Computed values

Calculations on CuPdSbS3 (space group No. 19) (temperature: 300, mass of: Pd, mass: 58.7) with Boltzmann equation in r²SCAN, with Pd's mass set to 58.7 yield a directionally averaged κ_L at room temperature from the r2SCAN phonon BTE with one element's mass altered of 3.19 W m-1 K-1, a phonon thermal conductivity κ_ph in the highest-κ direction at room temperature, from the Boltzmann equation with r2SCAN and a modified mass for one element of 4.34 W m-1 K-1, a lowest directional κ_L at room temperature (r2SCAN, phonon BTE, mass of one element altered) of 2.55 W m-1 K-1, a lattice thermal conductivity anisotropy κ_max/κ_min at room temperature with one element's mass changed (BTE, r2SCAN) of 1.70, an isotopically pure average lattice thermal conductivity at room temperature (r2SCAN, BTE, one element's mass changed) of 3.23 W m-1 K-1 and an average frequency-normalised phonon broadening at room temperature from Boltzmann transport in r2SCAN with a modified mass for one element of 1.79 %.

With DFT-r2SCAN, we obtain for the (210) surface of LiAl (space group Pm-3m) an E_surf of 0.83 J/m².

With DFT-HSE06, we obtain for La2SnO (space group No. 129) an E_form of -1.88 eV per atom.

With Boltzmann equation in r²SCAN+rVV10, we obtain for orthorhombic SiS2 (space group Ibam) a relative coherence contribution to the lattice thermal conductivity at room temperature (BTE, r2SCAN) of 0.85 %, a κ_L anisotropy (max/min) at room temperature from the r²SCAN phonon BTE of 33.02, a lattice thermal conductivity along the least conductive direction at room temperature (BTE, r2SCAN) of 1.07 W m-1 K-1, a mean relative phonon linewidth at room temperature (BTE, r2SCAN) of 1.82 % and a mean phonon thermal conductivity κ_ph at room temperature calculated using r2SCAN with van der Waals corrections of 12.51 W m-1 K-1.

Calculations on the Rb4HfO4(1 1 0) surface (space group No. 14) with DFT-r2SCAN yield an E_surf of 0.41 J/m².

With r²SCAN+rVV10, we obtain for chalcopyrite AgAlSe2 (space group I-42d) a density ρ of 5.01 g/cc, a ΔE vs. competing phases of -39 meV per atom and an E_coh of 3.79 eV per atom. In the lab, AgAlSe2 (I-42d) shows a density of 5.07 g/cm³ (chalcopyrite, X-ray).

With DFT-r2SCAN, we obtain for Ag2MgGeS4 (space group Pc) (temperature: 300) a phonon thermal conductivity along the c axis at room temperature from r2SCAN Boltzmann transport calculations of 0.59 W m-1 K-1.

With DFT-HSE06, we obtain for AgAlTe2 (space group No. 122) an aa component of the lattice thermal conductivity tensor at room temperature (phonon Boltzmann equation, DFT-HSE06) of 2.00 W m-1 K-1, a κ_ph,b (300 K, HSE06 BTE) of 2.00 W m-1 K-1, a κ_L,c (300 K, BTE, HSE06) of 1.87 W m-1 K-1, a Λ at κ_cum/κ_L = 0.5 (HSE06 phonon BTE, 300 K) of 90.0 nm, an isotropic average of κ_l at room temperature in the absence of isotopic disorder (HSE06 Boltzmann transport calculation) of 1.97 W m-1 K-1 and a 4-phonon scattering normalised by total scattering for heat-transporting modes at room temperature (phonon Boltzmann equation, HSE06 hybrid DFT) of 22.0 %.

With DFT-HSE06, we obtain for AgZn2InTe4 (space group No. 121) a HSE06 BTE lattice thermal conductivity κ_L in the best-conducting direction at room temperature of 4.30 W m-1 K-1.

With DFT-r2SCAN, we obtain for SrSc2 (space group No. 139) a magnetization M of 0.00 Bohr magnetons per atom.

Calculations on FeIn3 (space group No. 136) (nonmagnetic calculation) with DFT-r2SCAN yield a mean atomic volume of 20.8 A^3/atom.

Calculations on AgIn3As2Te2 (space group No. 115) with HSEsol yield an E_form of -0.35 eV per atom.